Simulation summary

When LiNi3AlO5 in C2/m (start: r²SCAN) is calculated with G0W0@r2SCAN, the QP gap Eg from r2SCAN-based G0W0 is 4.12 eV, the minimum spin-conserving direct band gap (r2SCAN+G0W0) is 4.29 eV, the CBM spin splitting (G0W0, r²SCAN starting point) is 0.00 eV and the energy separation between the spin-up and spin-down valence band maxima in single-shot GW starting from r2SCAN is 0.00 eV.